Task: estimate the PBE result for monoclinic Al2O8Sc2Si in C2/m (remark: doubtful: it includes the strain energy of another functional's geometry).
Answer: formation energy -3.0 eV/atom